1. MnPd9Ag2 [P4/mmm]: DFT (r2SCAN) lattice parameter a 3.928 Å, c 11.85 Å
2. CaTi2O4 [Cmcm], Zr-on-Ti substitution (Zr_Ti), 1 out of 12: DFT (r2SCAN) lattice parameter a 3.088 Å, unit cell dimension b 9.763 Å, c 10.08 Å, ⟨d_NN⟩ (dopant site, 6-fold coordination) 2.115 Å, change in cell volume per atom 1.651 %
3. TiTa2Mo6 [P-31m], Ag-on-Mo substitution (Ag_Mo), 1 out of 18: DFT (r2SCAN) lattice parameter a 7.726 Å, c 2.818 Å, ⟨d_NN⟩ (dopant site, 8-fold coordination) 2.788 Å, change in cell volume per atom 0.548 %
4. Ru4Ge3Si3 [C2]: DFT (r2SCAN) lattice parameter a 7.939 Å, unit cell dimension b 8.077 Å, c 9.040 Å
5. CdZn3S3Se [Amm2], Te-on-S substitution (Te_S) (next to 4 Zn), 1 out of 12: DFT (r2SCAN) lattice parameter a 3.953 Å, unit cell dimension b 7.993 Å, c 11.26 Å, ⟨d_NN⟩ (dopant site, 4-fold coordination) 2.624 Å, change in cell volume per atom 2.320 %
6. In6P3As2Sb [Pm]: DFT (r2SCAN) lattice parameter a 6.059 Å, unit cell dimension b 4.299 Å, c 12.93 Å
7. Hf3Zr2S9Te [Cm]: HSE06+D3 lattice parameter a 31.71 Å, unit cell dimension b 3.666 Å, c 6.209 Å, calculated density 5.218 g/cc, average nearest-neighbor distance 2.552 Å, angle β between the conventional lattice vectors a and c 90.50 °
8. Ti2NbSn [Fm-3m]: DFT (r2SCAN) lattice parameter a 6.574 Å